First-principles data

CrB-type LaGa | PBEsol | formation energy -0.59 eV/atom
tetragonal BeZnS₂ (space group P4̄m2) | r2SCAN (remark: doubtful: it includes the strain energy of another functional's geometry) | formation energy -1.09 eV/atom
tetragonal ScYN₂ (space group P4/nmm) | LAK (remark: doubtful: it includes the strain energy of another functional's geometry) | formation energy -1.94 eV/atom
AuIn2Sn (space group P-6m2) | r2SCAN | formation energy -0.01 eV/atom